When an ordered monolayer of the carboxylic acid C7H6O2 (R-COOH → RCOO* + ½ H2, R = phenyl) on clean iridium (111) surface (3.93 molecules per nm², 2 per cell) is calculated with rev-vdW-DF2 (remark: not checked against measurements; a thicker slab probably binds a little more strongly), the monolayer formation energy per molecule from the uncoated substrate and the vapor (negative values favorable) is -1.14 eV and the area-normalized reaction energy with respect to the uncoated substrate and the vapor (negative values favorable) is -4.5 eV/nm².